Simulation summary

Task: estimate the HISS result for interstitial H near the interface of amorphous Al2O3 on amorphous InGaZnO4 (0.8 Å into the amorphous InGaZnO4 from interface 1, bonded to 1 O at charge +1, bonded to 1 Ga + 1 Zn at charge -1) (remark: one site in one model; shallow levels aren't counted).
Answer: stable charge across the gap of amorphous InGaZnO4 1 e

Q: What does r2SCAN give for Ge on Ga's site with added H near the interface of amorphous SiO2 on amorphous InGaZnO4 (model 2) (4.1 Å into the amorphous InGaZnO4 from interface 1) (remark: one site in one model; shallow levels aren't counted)?
A: The stable charge across the gap of amorphous InGaZnO4 is 2 e.

Q: What does TASK give for interstitial H near the interface of amorphous HfO2 on amorphous InGaZnO4 (1.0 Å into the amorphous InGaZnO4 from interface 2, bonded to 1 O at charge +1, bonded to 1 Hf + 1 In at charge -1) (remark: one site in one model; shallow levels aren't counted)?
A: The stable charge across the gap of amorphous InGaZnO4 is 1 e.